According to r²SCAN+rVV10, wurtzite ZnO in which Na replaces 8.33% of the cations and 4.17% of the O sites are left vacant for charge compensation (stress-free, Zn₄₄Na₄O₄₆ SQS supercell, one configuration) has an average Z*_Born(Zn) for directions perpendicular to c of 2.03 e, an average Born effective charge of Zn along the c axis of 2.10 e, an average Z*_Born(Na) for directions perpendicular to c of 1.07 e, an average Born effective charge of Na along the c axis of 1.05 e, an average Z*_Born(O) for directions perpendicular to c of -2.03 e and an average Born effective charge of O along the c axis of -2.10 e.